HISS run on ZrTa3V8 in #156, point defect Va_V⁰ (site 3 of 4), 36-atom cell finished: electronic density of states near the Fermi level (within about 0.4 eV) = 0.771 states/eV per atom